- IrGe–GaN (000-1) interface: r2SCAN with HSE06 band edges (remark: this method failed its lab check) φ_Bn 0.68 eV, φ_Bp 2.48 eV
- Cmcm Zr3AlN(021) on Fm-3m MgS(100): r2SCAN+rVV10 (remark: this method failed a lab check: work of separation) work per unit area to separate the interface into two free surfaces 1.28 J/m2
- Ru2Si on CdTe(110): r2SCAN with HSE06 band edges (remark: this method failed a lab check: a barrier's change between two contacts on one III–V crystal; this method failed a lab check: a barrier's change between two nitrides or other such compounds on Si or Ge) φ_Bn 0.38 eV, φ_Bp 0.86 eV
- 1L antimonene/NiSi2 (111) interface: r2SCAN+rVV10 with HSE06 band edges (remark: the sheet didn't stay whole; this method failed a lab check: a barrier's change between two contacts, against spectra) φ_Bn 1.019 eV, φ_Bp 0.451 eV
- CuAu (101)/Pd2Si (10−11) interface: r2SCAN+rVV10 reversible work per unit area to separate the interface into two free surfaces 2.28 J/m2, W_adh (upper limit 2 × metal surface energy) 2.28 J/m2, Young–Dupré contact angle 52 degrees, equilibrium interfacial distance d_0 1.82 angstrom
- Cd (0001)/Ti-terminated PbTiO3 (100) interface: r2SCAN+rVV10 (remark: this method failed a lab check: a work of adhesion's change between two substrates) reversible work per unit area to separate the interface into two free surfaces 0.68 J/m2, W_adh (upper limit 2 × metal surface energy) 0.68 J/m2, Young–Dupré contact angle 61 degrees
- tetragonal HfO2 (100) covered by YB6 (110): r2SCAN+rVV10 (remark: this method failed a lab check: work of separation) work per unit area to separate the interface into two free surfaces 1.77 J/m2
- SiO2/Si(001) abrupt interface with P substituted for Si, 1.69×10¹⁴ per cm²: r²SCAN (remark: includes band bending; an idealized interface; this method failed its lab check) ΔV_dopant (electron energy, SiO2 − Si) -0.66 eV
- GaP (110) covered by Ta2C (01-11): r2SCAN+rVV10 shortest nearest-neighbor distance across the interface 2.18 angstrom, interfacial dipole shift 0.26 eV
- Rh (111)/BaNiO3 (10-10) contact: r2SCAN+rVV10 with HSE06 band edges (remark: this method failed a lab check: a barrier's change between two metals on one substrate) φ_Bn 0.46 eV, φ_Bp 2.74 eV
- Cr3Ga–InAs (110) interface: r2SCAN with HSE06 band edges (remark: this method failed its lab check) φ_Bn -0.36 eV, φ_Bp 0.61 eV
- InGaN2 (100) [wurtzite (11-20)] covered by NdB3O6 (10-1): r2SCAN+rVV10 work per unit area to separate the interface into two free surfaces 1.06 J/m2, shortest nearest-neighbor distance across the interface 1.57 angstrom, interfacial dipole shift -0.67 eV